Computed values

PdIrFe₂ (Pmmm), 193Ir Mössbauer spectroscopy
functional: DFT (r2SCAN)
quadrupole splitting (Ir): 1.23 mm/s
field gradient Vzz (Ir): 6.95 ×10²¹ V/m²
field gradient's asymmetry (Ir): 0.97

LaAuZnP2 (P3m1), 197Au Mössbauer spectrum
functional: DFT (r2SCAN)
quadrupole splitting (Au): 2.16 mm/s
field gradient Vzz (Au): 20.4 ×10²¹ V/m²
field gradient's asymmetry (Au): 0.00

AuSe₃ (Pnma), 197Au Mössbauer spectroscopy
functional: r²SCAN+rVV10
quadrupole splitting (Au): 2.97 mm/s
field gradient Vzz (Au): 27.7 ×10²¹ V/m²
field gradient's asymmetry (Au): 0.24

Zn₃AuLa₂Ge₄ (P-4m2), 197Au Mössbauer spectroscopy
functional: DFT (r2SCAN)
quadrupole splitting (Au): -1.09 mm/s
field gradient Vzz (Au): -10.3 ×10²¹ V/m²
field gradient's asymmetry (Au): 0.00

AuRb₃F₈ (P6₃mc), 197Au Mössbauer spectroscopy
functional: DFT (r2SCAN)
quadrupole splitting (Au): -0.08 mm/s
field gradient Vzz (Au): -0.76 ×10²¹ V/m²
field gradient's asymmetry (Au): 0.00

Ir₃TiCa₂ (P6₃/mmc), 193Ir Mössbauer spectroscopy
functional: DFT (r2SCAN)
quadrupole splitting (Ir): 5.87 mm/s
field gradient Vzz (Ir): 37.0 ×10²¹ V/m²
field gradient's asymmetry (Ir): 0.41

Ir₂ScO₆ (P-31m), 193Ir Mössbauer spectroscopy
functional: DFT (r2SCAN)
quadrupole splitting (Ir): 1.17 mm/s
field gradient Vzz (Ir): 7.59 ×10²¹ V/m²
field gradient's asymmetry (Ir): 0.00

Bi₂AuK₃ (C2/c), 197Au Mössbauer spectroscopy
functional: r²SCAN+rVV10
quadrupole splitting (Au): -5.22 mm/s
field gradient Vzz (Au): -48.8 ×10²¹ V/m²
field gradient's asymmetry (Au): 0.23

CaMgAu2Ga2 (P-3m1), 197Au Mössbauer spectrum
functional: DFT (r2SCAN)
quadrupole splitting (Au): 2.17 mm/s
field gradient Vzz (Au): 20.5 ×10²¹ V/m²
field gradient's asymmetry (Au): 0.00

Ir2Cu2Zn5 (P-1), 193Ir Mössbauer spectrum
functional: DFT (r2SCAN)
quadrupole splitting (Ir): -1.31 mm/s
field gradient Vzz (Ir): -7.43 ×10²¹ V/m²
field gradient's asymmetry (Ir): 0.95

AuNbSe2 (P63/mmc), 197Au Mössbauer spectrum
functional: DFT (r2SCAN)
quadrupole splitting (Au): -3.75 mm/s
field gradient Vzz (Au): -35.3 ×10²¹ V/m²
field gradient's asymmetry (Au): 0.00

Ir₂Sc₇Te₂ (Imm2), 193Ir Mössbauer spectroscopy
functional: DFT (r2SCAN)
quadrupole splitting (Ir): 5.36 mm/s
field gradient Vzz (Ir): 33.1 ×10²¹ V/m²
field gradient's asymmetry (Ir): 0.55